First-principles data

| formula | symmetry | case | theory | formation energy [eV] |
|---|---|---|---|---|
| tetragonal CrIrPt2 | P4/mmm | neutral iridium-on-chromium antisite, 32-atom cell, from the pure elements | PBEsol | 1.58 |
| AsS | P212121 | neutral As interstitial, 32-atom cell, As-rich | rVV10 | 0.89 |